Computed values

Q: What does r2SCAN+rVV10 give for WF6 adsorbed on Ge(111), with one Cl on each top Ge atom (coverage 0.80 per nm², intact)?
A: The closest nonbonded contact between adsorbate W and surface Cl is 4.29 Å and the maximum change in W–F bond length upon adsorption is 0.001 Å.